Computed values

We ran HSE06 on Ba₄Ga₆Al₈SiGe (I4̄2m) and found that its mean atomic volume is 23 Å³ per atom.

When neutral Vac_S (site 4 of 6) in MgCdZn₄S₆ (P3m1) (36-atom cell, from the pure elements) is calculated with r2SCAN, the E_form is 4.3 eV.

When neutral Vac_Ni (9-fold site) in ScNiAl (P31m) (27-atom cell) is calculated with r2SCAN, the D(E) averaged from about 0.4 eV below to about 0.4 eV above EF is 0.666 states/eV per atom.

When Ir substituting for Co (site 1 of 2) in LaYCo2 (C2) (1 in 14) is calculated with PBEsol (remark: doubtful: it relaxed to a cell whose proportions differ from the given one's by over 8%), the D(E) averaged from about 0.4 eV below to about 0.4 eV above EF is 1.151 states/eV per atom.

When Al_Sn in La₂SnGe₂ (P4/mbm) (1 in 6) is calculated with PBEsol, the D(E) averaged from about 0.4 eV below to about 0.4 eV above EF is 0.464 states/eV per atom.

When neutral Vac_Zn (site 6 of 6) in CdHgZn₆Te₈ (Cm) (32-atom cell) is calculated with r2SCAN, the average outward displacement of the defect's nearest neighbors is -0.130 Å and the displacement d_max of the most displaced host atom is 0.307 Å.

We ran r2SCAN on neutral Vac_Al (site 2 of 7) in Al₇As₂Sb₅ (Cm) (42-atom cell) and found that its average outward displacement of the defect's nearest neighbors is -0.203 Å and its displacement d_max of the most displaced host atom is 0.259 Å.

We ran LDA on La₈As₅S₃ (R3̄m) and found that its E_f is -1.9 eV atom⁻¹.

When ScBiSe(110) surface (P4/nmm) (5.4 Å film) is calculated with r²SCAN+SOC (remark: doubtful), the D(E) averaged from about 0.2 eV below to about 0.2 eV above EF is 0.631 states/eV per atom.

We ran PBEsol on Ni₂AuZn(100) surface (Pmmn) (8.5 Å film) and found that its calculated band-gap energy is 0.0 eV.

We ran HISS on KSnFI₂ (P2₁/m) and found that its calculated Eg (direct) is 3.602 eV and its hole conductivity effective mass (directional harmonic mean) is 1.080 m_0.

When HfNb2WSi2 (Fmm2) is calculated with HSE06, the calculated band-gap energy is 0.0 eV.

When LaY₂Fe₄Ni₅ (C2) is calculated with MACE-MPA-0 (machine-learned potential), the transverse elastic wave velocity in the polycrystal is 2.488 km s⁻¹ and the θD from the mean sound velocity is 333.0 K.

We ran r2SCAN on Ca₄Cd₃HgGe₄ (I4̄2m) and found that its D(E) averaged from about 0.4 eV below to about 0.4 eV above EF is 0.209 states/eV per atom and its ΔH_mix relative to CaHgGe (P4/nmm) and CaCdGe (P4/nmm) is -2.763 meV per atom.

When a (0001) film of LaBr3 (about 11 Å thick) is calculated with HSEsol, the ionization potential is 7.2 eV.

We ran r2SCAN on SnGe3STe2Se (P1) and found that its Voigt–Reuss–Hill shear modulus is 18.87 GPa, its E_Hill is 47.24 GPa, its highest Gamma-point phonon wavenumber of the calculated cell is 226.8 cm^-1, its Poisson's ratio (Voigt–Reuss–Hill average) is 0.252, its longitudinal wave speed cL in a polycrystal is 3.224 km s⁻¹ and its transverse elastic wave velocity in the polycrystal is 1.857 km s⁻¹.

We ran rVV10 on neutral Vac_Ga (site 3 of 4) in In₂Ga₂SSe₃ (P1) (32-atom cell) and found that its calculated largest gap near EF is 0.464 eV and its calculated gap between the highest occupied and lowest unoccupied levels is 0.000 eV.

We ran r2SCAN on a two-dimensional crystal of Ge₂Si₃C₅ (Imm2) (2 layers) (remark: doubtful) and found that its electron work function is 4.6 eV.

When neutral Vac_Te (site 1 of 2) in ScInTe₂ (R3m) (28-atom cell, from the pure elements) is calculated with PBEsol, the E_form is 2.8 eV.

We ran HSE06 on a slab model of the (110) surface of GaAlGe (about 11 Å thick (on the ordered crystal's own axes), with Mg for the outermost Al) (remark: doubtful: this k-mesh is coarse for a metal) and found that its electron work function is 3.7 eV.

We ran OFR2 on Ga₂Al₂BAs₅(112̄0) surface (R3m) (7.8 Å film) and found that its ionization potential is 5.2 eV.

We ran HSE06 on TiAg₂Al(110) surface (P4/mmm) (6.3 Å film) and found that its calculated band-gap energy is 0.0 eV.

When In4SbTe3 (I4/mmm) is calculated with HSE06 (remark: doubtful: it includes the strain energy of another functional's geometry), the E_f is -0.3 eV atom⁻¹.

When HfPd₅Al (P4/mmm) is calculated with PBEsol, the K0 is 175 GPa.